NbMn2S6 (C2/m) by r2SCAN+rVV10 (remark: has imaginary modes) => lowest phonon frequency ω_min (imaginary shown as negative) -46 cm-1, ω_max 401 cm-1
NaScB4H16 (Cmcm) by r²SCAN (remark: has imaginary modes) => lowest phonon frequency ω_min (imaginary shown as negative) -154 cm-1, ω_max 2597 cm-1, maximum ωLO(Γ) 2597 cm-1
SnCu3Cs2F12 (R-3m) by r²SCAN (remark: has imaginary modes) => lowest phonon frequency ω_min (imaginary shown as negative) -27 cm-1, ω_max 603 cm-1, maximum ωLO(Γ) 599 cm-1
Ti2PdAgF11 (C2/m) by r²SCAN (remark: has imaginary modes) => lowest phonon frequency ω_min (imaginary shown as negative) -25 cm-1, ω_max 736 cm-1, maximum ωLO(Γ) 736 cm-1
V5CdK4O15Cl (P4) by r²SCAN (remark: has imaginary modes) => lowest phonon frequency ω_min (imaginary shown as negative) -24 cm-1, ω_max 1059 cm-1, maximum ωLO(Γ) 1050 cm-1
double perovskite TiCa2SiO6 by r²SCAN (remark: has imaginary modes) => lowest phonon frequency ω_min (imaginary shown as negative) -154 cm-1, ω_max 911 cm-1
AlNaSiO4 (P213) by r²SCAN (remark: has imaginary modes) => lowest phonon frequency ω_min (imaginary shown as negative) -43 cm-1, ω_max 1163 cm-1, maximum ωLO(Γ) 1163 cm-1
Ba3CrS5 (P63/mcm) by r²SCAN (remark: has imaginary modes) => lowest phonon frequency ω_min (imaginary shown as negative) -141 cm-1, ω_max 327 cm-1
VAg2F8 (C2/m) by r2SCAN+rVV10 (remark: has imaginary modes) => lowest phonon frequency ω_min (imaginary shown as negative) -66 cm-1
BiCO3F (P-62m) by r²SCAN (remark: has imaginary modes) => lowest phonon frequency ω_min (imaginary shown as negative) -129 cm-1, ω_max 1576 cm-1, maximum ωLO(Γ) 1565 cm-1
RuMg2LiH7 (P63/mmc) by r²SCAN (remark: has imaginary modes) => lowest phonon frequency ω_min (imaginary shown as negative) -102 cm-1, ω_max 1973 cm-1
Au2CaGeSe4 (I222) by r2SCAN+rVV10 (remark: has imaginary modes) => lowest phonon frequency ω_min (imaginary shown as negative) -52 cm-1, ω_max 288 cm-1, maximum ωLO(Γ) 280 cm-1
CoAgS2 (R3m) by r²SCAN (remark: has imaginary modes) => lowest phonon frequency ω_min (imaginary shown as negative) -20 cm-1, ω_max 399 cm-1, maximum ωLO(Γ) 399 cm-1
SnSrN2 (I-42d) by r²SCAN (remark: has imaginary modes) => lowest phonon frequency ω_min (imaginary shown as negative) -38 cm-1, ω_max 698 cm-1, maximum ωLO(Γ) 698 cm-1
AgMn2SnSe4 (I-42m) by r2SCAN+rVV10 (remark: has imaginary modes) => lowest phonon frequency ω_min (imaginary shown as negative) -19 cm-1
Ir(SO4)2 (C2/m) by r2SCAN+rVV10 (remark: has imaginary modes) => lowest phonon frequency ω_min (imaginary shown as negative) -382 cm-1
CoBa3O4 (C2/c) by r2SCAN+U (remark: has imaginary modes) => lowest phonon frequency ω_min (imaginary shown as negative) -223 cm-1, ω_max 622 cm-1, maximum ωLO(Γ) 618 cm-1
WCaSrBaO6 (Cm) by r²SCAN (remark: has imaginary modes) => lowest phonon frequency ω_min (imaginary shown as negative) -52 cm-1, ω_max 827 cm-1, maximum ωLO(Γ) 825 cm-1
Cr5TlS8 (C2/m) by r²SCAN (remark: has imaginary modes) => lowest phonon frequency ω_min (imaginary shown as negative) -21 cm-1, ω_max 388 cm-1, maximum ωLO(Γ) 384 cm-1
WMn2Ba3O9 (P-3m1) by r2SCAN+U (remark: has imaginary modes) => lowest phonon frequency ω_min (imaginary shown as negative) -125 cm-1
ZnBi2S4 (C2/m) by r²SCAN (remark: has imaginary modes) => lowest phonon frequency ω_min (imaginary shown as negative) -85 cm-1, ω_max 343 cm-1, maximum ωLO(Γ) 343 cm-1
Sb (Im-3m) by r2SCAN+rVV10 (remark: has imaginary modes) => lowest phonon frequency ω_min (imaginary shown as negative) -72 cm-1, ω_max 99 cm-1
CrCu3F8 (C2) by r2SCAN+U (remark: has imaginary modes) => lowest phonon frequency ω_min (imaginary shown as negative) -65 cm-1
Dion–Jacobson Nb3Ca2RbO10 by r²SCAN (remark: has imaginary modes) => lowest phonon frequency ω_min (imaginary shown as negative) -227 cm-1, ω_max 978 cm-1